Computed values

CaLaMn2O6 (P21/m); HSE06 hybrid DFT; calculated band gap 0.00 eV
monoclinic K2CaThTe4 (P2/m); HSE06 hybrid DFT; calculated band gap 1.94 eV
orthorhombic NaCuCo2F8 (Cmmm); HSE06 hybrid DFT; calculated band gap 0.52 eV
YbPdF4 (I4/mcm); r2SCAN meta-GGA; calculated band gap 0.08 eV
CsBaRhO3 (C2/m); HSE06 hybrid DFT; calculated band gap 1.93 eV
Se2O2F2 (C2); HSE06 hybrid DFT; calculated band gap 2.30 eV
monoclinic Cs3Y2ZrTe6 (C2/m); HSE06 hybrid DFT; calculated band gap 0.53 eV
Tl6TeO6 (R-3); r2SCAN meta-GGA; calculated band gap 2.13 eV
tetragonal CePd2GeSi (I4mm); HSE06 hybrid DFT; calculated band gap 0.00 eV
monoclinic Ra2MnBr6 (P21/c); HSE06 hybrid DFT; calculated band gap 4.82 eV
orthorhombic Ca3NbN3 (Cmcm); GW (G₀W₀@r2SCAN); calculated band gap 1.40 eV
rhombohedral BiSbTeSe2 (R3m); HSE06 hybrid DFT; calculated band gap 0.73 eV [expt.: BiSbTeSe2 (phase not stated): band gap = 0.3 eV (single crystal, approximate, bulk gap of topological insulator)]
Rb2KPdF6 (I4/m); HSE06 hybrid DFT; calculated band gap 3.05 eV
orthorhombic SrLaCuTe2S (Cmcm); HSE06 hybrid DFT; calculated band gap 1.28 eV
trigonal CuScTe2 (P3m1); HSE06 hybrid DFT; calculated band gap 0.83 eV
Ho5Ni2In4 (Pbam); r2SCAN meta-GGA (remark: 4f levels left out); calculated band gap 0.00 eV
triclinic K11Cd2Sb5 (P-1); HSE06 hybrid DFT; calculated band gap 1.21 eV
monoclinic NaLaCl4 (C2/c); r2SCAN+rVV10; calculated band gap 4.60 eV
orthorhombic V6Cr5Al (Immm); r2SCAN meta-GGA; calculated band gap 0.00 eV
monoclinic Sn4GeS6 (Cc); HSE06 hybrid DFT; calculated band gap 1.74 eV
rhombohedral Y3Pd7Au2 (R-3m); r2SCAN meta-GGA; calculated band gap 0.00 eV
orthorhombic InGa14Bi (Amm2); r2SCAN meta-GGA; calculated band gap 0.00 eV
orthorhombic Ca3AgGa2 (Cmmm); r2SCAN meta-GGA; calculated band gap 0.00 eV
orthorhombic SrAs (Immm); HSE06 hybrid DFT; calculated band gap 0.39 eV
monoclinic NpSnBr5 (P21/m); HSE06 hybrid DFT; calculated band gap 2.85 eV
monoclinic CsKNi(CN)4 (C2/c); HSE06 hybrid DFT; calculated band gap 5.18 eV
C12H6N4 (P-1); r2SCAN+rVV10; calculated band gap 2.87 eV
triclinic C18H18Br2O10 (P-1); HSE06 hybrid DFT; calculated band gap 3.72 eV
hexagonal CsUS3 (P63/mmc); HSE06 hybrid DFT; calculated band gap 1.78 eV
rhombohedral CsLi2P (R-3m); r2SCAN+rVV10; calculated band gap 0.95 eV
orthorhombic RbLaCdS3 (Cmcm); HSE06 hybrid DFT; calculated band gap 3.51 eV
monoclinic Cs2Li2NpSe4 (C2/m); HSE06 hybrid DFT; calculated band gap 2.16 eV